| Formula | Space group | System | Method | Remark | Specific surface energy [J/m²] |
|---|---|---|---|---|---|
| alpha-Ga2O3 | R-3c | (11-20) surface, 10.0 Å film | HISS | doubtful: it includes the strain energy of another functional's geometry | 1.69 |
| tetragonal SrMgPt₂Sn | I-4m2, No. 119 | (100)-oriented surface, 6.5 Å thin film | TM | doubtful: it includes the strain energy of another functional's geometry | 1.15 |
| hexagonal Ba₃RhC₃N₃ | P6₃/m, No. 176 | (0001)-oriented surface, 8.6 Å thin film | DFT-r2SCAN | - | 0.59 |
| Zn5STe4 | Imm2 | (100) surface, 6.3 Å film | DFT-HSE06 | - | 0.30 |
| monoclinic MgCu₅ | C2/m, No. 12 | (110)-oriented surface, 10.0 Å thin film | DFT-r2SCAN | - | 1.61 |
| monoclinic ordered GeS₀.₄Se₀.₂Te₀.₄ | Cm, No. 8 | (010)-oriented surface, 7.9 Å thin film | DFT-r2SCAN | doubtful: it includes the strain energy of another functional's geometry | 0.14 |
| monoclinic Pb₃Zn₂S₅ | C2/m, No. 12 | (010)-oriented surface, 8.2 Å thin film | vdW-DF2 | doubtful: it includes the strain energy of another functional's geometry | 0.18 |
| hexagonal strontium telluride | P6₃/mmc, No. 194 | (10-10)-oriented surface, 11.9 Å thin film | DFT (LDA) | doubtful: it includes the strain energy of another functional's geometry | 0.52 |